CaCu2GeS4 in I222 | r²SCAN | lowest optical phonon at the zone centre (negative if imaginary) 64.49 cm⁻¹